Computed values

Calculations on Al₂TiCl₈ (aluminum titanium chloride) in #15 with r2SCAN+U+rVV10 shifted to the HSE06 gap yield an onset of direct absorption at 1 per μm of 4.63 eV, a computed onset above band gap of 1.56 eV, an onset of direct absorption at 10 per μm of 6.74 eV, a direct absorption at 589 nm of 0.00 per μm and an efficiency of an ideal solar cell 0.5 μm thick by direct absorption of 0.1 %.
With r2SCAN shifted to the HSE06 gap, we obtain for B8O in P21/m an onset of direct absorption at 1 per μm of 3.78 eV, a computed onset above band gap of 0.38 eV, an onset of direct absorption at 10 per μm of 4.68 eV, a direct absorption at 589 nm of 0.00 per μm and an efficiency of an ideal solar cell 0.5 μm thick by direct absorption of 0.4 %.
With r2SCAN+U shifted to the HSE06 gap, we obtain for CaCoP2O7 in P21/c an onset of direct absorption at 1 per μm of 5.04 eV, a computed onset above band gap of 0.03 eV, an onset of direct absorption at 10 per μm of 6.87 eV, a direct absorption at 589 nm of 0.00 per μm and an efficiency of an ideal solar cell 0.5 μm thick by direct absorption of 0.0 %.
With r2SCAN shifted to the HSE06 gap, we obtain for KNO₃ in #160 an onset of direct absorption at 1 per μm of 6.53 eV, a computed onset above band gap of 1.41 eV, an onset of direct absorption at 10 per μm of 6.58 eV, a direct absorption at 589 nm of 0.00 per μm and an efficiency of an ideal solar cell 0.5 μm thick by direct absorption of 0.0 %.